Calculated properties

reaction OH* → H* + O* on Al/Cu-terminated θ-CuAl2(101) by harmonic transition-state theory on r²SCAN+rVV10//rev-vdW-DF2 (remark: the same calculation in rev-vdW-DF2 missed its lab check on barriers) => log10(k1/s⁻¹), forward step, T = 200 °C 4.5, log10(k1/s⁻¹), forward step, T = 300 °C 5.9, log10(k1/s⁻¹), forward step, T = 400 °C 6.9, log10 kb (s⁻¹ per site, unit coverages) at 300 °C -1.0
scission of surface-bound HCOOH into surface-bound HCO and OH on Mo(110) predosed with O to 6.2 atoms/nm², supercell area of 1.12 nm² by harmonic transition-state theory on optB88-vdW//rev-vdW-DF2 (remark: the same calculation in rev-vdW-DF2 missed its lab check on clean surfaces' barriers; the layer rearranges into a higher form than its reference, and a lower one may exist) => log10(k1/s⁻¹), forward step, T = 200 °C 10.4, log10(k1/s⁻¹), forward step, T = 300 °C 11.0, log10(k1/s⁻¹), forward step, T = 400 °C 11.3, log10 kb (s⁻¹ per site, unit coverages) at 300 °C -1.1
reaction Rh(acac)(cod)* → Rh(acac)* + cod* on Rh(211) precovered with 11.2 H per nm², 1.78 nm² cell, acac: acetylacetonate, cod: 1,5-cyclooctadiene by harmonic transition-state theory on r²SCAN+rVV10//rev-vdW-DF2 (remark: the same calculation in rev-vdW-DF2 missed its lab check on clean surfaces' barriers; a lower path may have been missed; only an estimate, as no saddle converged; the slab's lower magnetic state isn't used; may be too fast, as any rise to the separated fragments isn't counted) => log10(k1/s⁻¹), forward step, T = 200 °C -1.1, log10(k1/s⁻¹), forward step, T = 300 °C 1.3, log10(k1/s⁻¹), forward step, T = 400 °C 3.1, log10 γ (reaction probability per gas-phase collision with the surface, no blocking by the layer, 300 °C) 0.0
(CH3)3CNH2* → CH3C(CH2)(CH3)NH2* + H* on Ru(0001) precovered with 5.9 CH3/nm², supercell area of 1.02 nm² by harmonic transition-state theory on r²SCAN+rVV10//rev-vdW-DF2 (remark: the same calculation in rev-vdW-DF2 missed its lab check on clean surfaces' barriers; may be too fast, as any rise to the separated fragments isn't counted) => log10(k1/s⁻¹), forward step, T = 200 °C 6.5, log10(k1/s⁻¹), forward step, T = 300 °C 7.6, log10(k1/s⁻¹), forward step, T = 400 °C 8.3
the reaction CHCHCCHCCH* → CHCHCCHCC* + H* on Ir(100) by harmonic transition-state theory on r²SCAN+rVV10//rev-vdW-DF2 (remark: the same calculation in rev-vdW-DF2 missed its lab check on barriers) => log10(k1/s⁻¹), forward step, T = 200 °C 4.7, log10(k1/s⁻¹), forward step, T = 300 °C 6.2, log10(k1/s⁻¹), forward step, T = 400 °C 7.3, log10 kb (s⁻¹ per site, unit coverages) at 300 °C 5.5
RuF5* → RuF4* + F* on Al-terminated RuAl(100) with 11.2 F nm⁻² preadsorbed, supercell area of 1.07 nm² by harmonic transition-state theory on rev-vdW-DF2 (remark: this method missed its lab check on clean surfaces' barriers; the surface itself rearranges; the layer rearranges into a higher form than its reference, and a lower one may exist) => log10(k1/s⁻¹), forward step, T = 200 °C 5.7, log10(k1/s⁻¹), forward step, T = 300 °C 7.0, log10(k1/s⁻¹), forward step, T = 400 °C 7.9, log10 kb (s⁻¹ per site, unit coverages) at 300 °C -4.1
surface reaction CCHCHCHO(ads) + O(ads) → CCHCHCO(ads) + OH(ads) on Pt(111) by harmonic transition-state theory on r²SCAN+rVV10//rev-vdW-DF2 (remark: the same calculation in rev-vdW-DF2 missed its lab check on barriers) => log₁₀(k1/s⁻¹), forward step, per site with θ = 1 for each adsorbed reactant, T = 200 °C -1.2, log₁₀(k1/s⁻¹), forward step, per site with θ = 1 for each adsorbed reactant, T = 300 °C 1.3, log₁₀(k1/s⁻¹), forward step, per site with θ = 1 for each adsorbed reactant, T = 400 °C 3.0, log10 kb (s⁻¹ per site, unit coverages) at 300 °C -1.8
elementary step CoH(PF3)4* → CoH(PF3)3* + PF3* on CoSi(100) (Co/Si termination) precovered with 5.1 CH3 per nm², supercell area of 1.56 nm² by harmonic transition-state theory on rev-vdW-DF2 (remark: this method missed its lab check on clean surfaces' barriers; it may split as it lands; only an estimate, as no saddle converged; may be too fast, as any rise to the separated fragments isn't counted) => log10(k1/s⁻¹), forward step, T = 200 °C -2.3, log10(k1/s⁻¹), forward step, T = 300 °C 0.1, log10(k1/s⁻¹), forward step, T = 400 °C 1.7
Ti(CH3)2* + H* -> Ti(CH3)* + CH4* on Si/Ti-terminated C54 TiSi2 (131) (lattice parameters a < b < c) by harmonic transition-state theory on rev-vdW-DF2 (remark: this method missed its lab check on barriers; the saddle is only one stage's, and another may be higher; DFT didn't follow the whole path) => log₁₀(k1/s⁻¹), forward step, per site with θ = 1 for each adsorbed reactant, T = 200 °C -1.0, log₁₀(k1/s⁻¹), forward step, per site with θ = 1 for each adsorbed reactant, T = 300 °C 1.5, log₁₀(k1/s⁻¹), forward step, per site with θ = 1 for each adsorbed reactant, T = 400 °C 3.3, log10 kb (s⁻¹ per site, unit coverages) at 300 °C 6.6
the reaction SiCl2F* → SiCl2* + F* on Si-terminated ZrSi2(021) (axes c < a < b) by harmonic transition-state theory on r²SCAN+rVV10//rev-vdW-DF2 (remark: the same calculation in rev-vdW-DF2 missed its lab check on barriers) => log10(k1/s⁻¹), forward step, T = 200 °C 0.9, log10(k1/s⁻¹), forward step, T = 300 °C 2.9, log10(k1/s⁻¹), forward step, T = 400 °C 4.3, log10 kb (s⁻¹ per site, unit coverages) at 300 °C 1.6
the reaction MoH2Cp2* → MoH2(cyclo[CCHCHCHCH])(Cp)* + H* on Si-terminated tetragonal MoSi2(112) precovered with 3.6 N(CH3)2 per nm², 1.65 nm² cell by harmonic transition-state theory on RPBE//rev-vdW-DF2 (remark: may be too fast, as any rise to the separated fragments isn't counted; the reactant is unbound in this method, so this means little) => log10(k1/s⁻¹), forward step, T = 200 °C -6.9, log10(k1/s⁻¹), forward step, T = 300 °C -3.7, log10(k1/s⁻¹), forward step, T = 400 °C -1.4
decomposition of surface-bound SiCl2CH3 to surface-bound CH3 and SiCl2 on silicon-terminated Mo5Si3(110) by harmonic transition-state theory on r²SCAN+rVV10//rev-vdW-DF2 (remark: the same calculation in rev-vdW-DF2 missed its lab check on barriers) => log10(k1/s⁻¹), forward step, T = 200 °C 0.5, log10(k1/s⁻¹), forward step, T = 300 °C 2.7, log10(k1/s⁻¹), forward step, T = 400 °C 4.2, log10 kb (s⁻¹ per site, unit coverages) at 300 °C 1.1
reaction Ti(HN(CH3)2)CpN* → TiCpN* + HN(CH3)2* on N/Ti-terminated TiN(100) by harmonic transition-state theory on r²SCAN+rVV10//rev-vdW-DF2 (remark: the same calculation in rev-vdW-DF2 missed its lab check on barriers) => log10(k1/s⁻¹), forward step, T = 200 °C 1.1, log10(k1/s⁻¹), forward step, T = 300 °C 3.2, log10(k1/s⁻¹), forward step, T = 400 °C 4.6
the reaction Al(CH3CH(CH2)CH3)Br2* → Al(CH3CH(CH2)CH3)Br* + Br* on Al-terminated D023-ZrAl3(110) by harmonic transition-state theory on rev-vdW-DF2 (remark: this method missed its lab check on barriers) => log10(k1/s⁻¹), forward step, T = 200 °C 12.1, log10(k1/s⁻¹), forward step, T = 300 °C 12.2, log10(k1/s⁻¹), forward step, T = 400 °C 12.2, log10 kb (s⁻¹ per site, unit coverages) at 300 °C 10.7, log10 γ at 300 °C, γ = reaction probability per gas-surface collision 0.0
reaction AlH(CH3)2* → Al(CH3)2* + H* on Al-terminated γ-TiAl(110) precovered with 3.7 CH3CH(CH3)O per nm², supercell area of 1.37 nm² by harmonic transition-state theory on r²SCAN+rVV10//rev-vdW-DF2 (remark: the same calculation in rev-vdW-DF2 missed its lab check on clean surfaces' barriers; an adsorbed state may be short-lived; the layer rearranges into a higher form than its reference, and a lower one may exist; the search may have missed a lower arrangement of the layer; the barrier may be far too high, as the top wasn't joined to the reactant; no saddle, as the path falls straight to the products; the slab's lower magnetic state isn't used; further bonds break past the saddle) => log10(k1/s⁻¹), forward step, T = 200 °C 8.2, log10(k1/s⁻¹), forward step, T = 300 °C 9.0, log10(k1/s⁻¹), forward step, T = 400 °C 9.6
reaction Hf(N(CH3)2)2(NH2)(Cp)* + H* → Hf(N(CH3)2)(NH2)(Cp)* + HN(CH3)2* on Hf/N-terminated HfN(100) by harmonic transition-state theory on r²SCAN+rVV10//rev-vdW-DF2 (remark: the same calculation in rev-vdW-DF2 missed its lab check on barriers; a much lower path may exist) => log₁₀(k1/s⁻¹), forward step, per site with θ = 1 for each adsorbed reactant, T = 200 °C -10.2, log₁₀(k1/s⁻¹), forward step, per site with θ = 1 for each adsorbed reactant, T = 300 °C -6.0, log₁₀(k1/s⁻¹), forward step, per site with θ = 1 for each adsorbed reactant, T = 400 °C -3.1, log10 kb (s⁻¹ per site, unit coverages) at 300 °C -1.5
decomposition of surface-bound CHOH to surface-bound CH and OH on aluminum-terminated NiAl(100) by harmonic transition-state theory on RPBE//rev-vdW-DF2 => log10(k1/s⁻¹), forward step, T = 200 °C 12.1, log10(k1/s⁻¹), forward step, T = 300 °C 12.3, log10(k1/s⁻¹), forward step, T = 400 °C 12.5, log10 kb (s⁻¹ per site, unit coverages) at 300 °C -7.1
the reaction AlCl3* → AlCl2* + Cl* on Al/Rh-terminated RhAl(110) precovered with 3.0 CH2CHCH2 per nm², 1.01 nm² cell by harmonic transition-state theory on optB88-vdW//rev-vdW-DF2 (remark: the same calculation in rev-vdW-DF2 missed its lab check on clean surfaces' barriers; may be too fast, as any rise to the separated fragments isn't counted) => log10(k1/s⁻¹), forward step, T = 200 °C 4.9, log10(k1/s⁻¹), forward step, T = 300 °C 6.3, log10(k1/s⁻¹), forward step, T = 400 °C 7.3, log10 γ (reaction probability per gas-phase collision with the surface, no blocking by the layer, 300 °C) 0.0
reaction Sc(CH3C(O)CHC(CH2)O)(acac)2* → Sc(acac)2* + CH3C(O)CHC(CH2)O* on Sc/Si-terminated ScSi(010) (axes c < a < b), acac: acetylacetonate by harmonic transition-state theory on rev-vdW-DF2 (remark: this method missed its lab check on barriers; the saddle has no imaginary mode on a rigid slab) => log10(k1/s⁻¹), forward step, T = 200 °C 4.4, log10(k1/s⁻¹), forward step, T = 300 °C 5.9, log10(k1/s⁻¹), forward step, T = 400 °C 6.9, log10 kb (s⁻¹ per site, unit coverages) at 300 °C -2.1
reaction RuCl2(CO)3* → RuCl2(CO)2* + CO* on Ru/Si-terminated CsCl-type RuSi(110) precovered with 16.5 Ru per nm², supercell area of 0.97 nm² by harmonic transition-state theory on RPBE//rev-vdW-DF2 (remark: the program warned about an electronic state; an adsorbed state may be short-lived; it may split as it lands; the surface itself rearranges; may be too fast, as any rise to the separated fragments isn't counted) => log10(k1/s⁻¹), forward step, T = 200 °C 8.6, log10(k1/s⁻¹), forward step, T = 300 °C 9.3, log10(k1/s⁻¹), forward step, T = 400 °C 9.8
the reaction Co(acac)2* → Co(CH3C(O)CHC(CH2)O)(acac)* + H* on Si-terminated CoSi2(111) precovered with 4.0 CH3 per nm², 1.49 nm² cell, acac: acetylacetonate by harmonic transition-state theory on optB88-vdW//rev-vdW-DF2 (remark: the same calculation in rev-vdW-DF2 missed its lab check on clean surfaces' barriers; the surface itself rearranges; may be too fast, as any rise to the separated fragments isn't counted) => log10(k1/s⁻¹), forward step, T = 200 °C 10.3, log10(k1/s⁻¹), forward step, T = 300 °C 11.0, log10(k1/s⁻¹), forward step, T = 400 °C 11.5, log10 γ (reaction probability per gas-phase collision with the surface, no blocking by the layer, 300 °C) 0.0
reaction Si2H6* + Cl* → SiH3SiH2* + HCl* on Ni-terminated δ-Ni2Si(100) (axes b < a < c) precovered with 5.7 Cl per nm², supercell area of 1.05 nm² by harmonic transition-state theory on optB88-vdW//rev-vdW-DF2 (remark: the same calculation in rev-vdW-DF2 missed its lab check on clean surfaces' barriers; the layer rearranges into a higher form than its reference, and a lower one may exist; it may split as it lands) => log₁₀(k1/s⁻¹), forward step, per site with θ = 1 for each adsorbed reactant, T = 200 °C -1.7, log₁₀(k1/s⁻¹), forward step, per site with θ = 1 for each adsorbed reactant, T = 300 °C 1.0, log₁₀(k1/s⁻¹), forward step, per site with θ = 1 for each adsorbed reactant, T = 400 °C 2.9
Ni(CO)4* → Ni(CO)3* + CO* on the Ni/Si-terminated NiSi(111) surface with 7.8 preadsorbed Ni atoms/nm², supercell area of 1.16 nm² by harmonic transition-state theory on optB88-vdW//rev-vdW-DF2 (remark: the same calculation in rev-vdW-DF2 missed its lab check on clean surfaces' barriers; an adsorbed state may be short-lived; it may split as it lands; the saddle is mainly another motion than the bond's breaking; may be too fast, as any rise to the separated fragments isn't counted) => log10(k1/s⁻¹), forward step, T = 200 °C 11.9, log10(k1/s⁻¹), forward step, T = 300 °C 12.0, log10(k1/s⁻¹), forward step, T = 400 °C 12.0
SiCl4* → SiCl3* + Cl* on Si-terminated Mo3Si(110) with 4.4 Cl nm⁻² preadsorbed, supercell area of 1.35 nm² by harmonic transition-state theory on r²SCAN+rVV10//rev-vdW-DF2 (remark: the same calculation in rev-vdW-DF2 missed its lab check on clean surfaces' barriers; DFT didn't follow the whole path) => log10(k1/s⁻¹), forward step, T = 200 °C 8.7, log10(k1/s⁻¹), forward step, T = 300 °C 9.2, log10(k1/s⁻¹), forward step, T = 400 °C 9.6, log10 kb (s⁻¹ per site, unit coverages) at 300 °C -1.3